Simulation summary

ordered In0.5Al0.5Sb in Pmmn | MACE-MPA-0 (machine-learned potential) | formation energy: 0.05 eV/atom
CAS2 (CaAl2Si2O8) in P-3 | DFT (PBEsol) | formation energy: -3.04 eV/atom [measured: CaAl2Si2O8 (anorthite, P-1): formation enthalpy -4234 kJ/mol (298.15 K)]